First-principles data

HSE06 on r2SCAN geometries run on amorphous In-Ga-Zn oxide (In:Ga:Zn = 5:1:6), O atom (bonded to 2 In and 2 Zn; 3.90 Å from the defect) at interstitial H (charge -1; as a hydroxyl; nearest metals In at 2.6 Å, Zn at 2.6 Å, In at 2.7 Å, Zn at 2.7 Å and In at 2.8 Å) (remark: such values missed their lab check; a learned potential made the glass; the structure isn't a minimum in HSE06; it may ionize in a larger cell; metals trap two of the electrons, and in HSE06 such forms are almost never as stable as charge +1) finished: quadrupole coupling C_Q of ¹⁷O = -2.75 MHz
HSE06 on r2SCAN geometries run on amorphous InGaZnO4 generated with a cooling rate of 270 K/ps, O atom (bonded to 1 In, 1 Ga and 2 Zn; 3.29 Å from the defect) at interstitial H (charge +1; as a hydroxyl; nearest metals Zn at 2.3 Å, Zn at 2.4 Å, Ga at 2.5 Å, Ga at 2.8 Å and In at 3.2 Å) (remark: such values missed their lab check; a learned potential made the glass) finished: quadrupole coupling C_Q of ¹⁷O = -3.93 MHz